DFT results

HSE06 predicts that K2Rb2SeTe [R3m] (remark: doubtful: it includes the strain energy of another functional's geometry) has an alloy formation enthalpy from the R-3m parent compounds Rb4SeTe and K4SeTe of 7.817 meV/atom.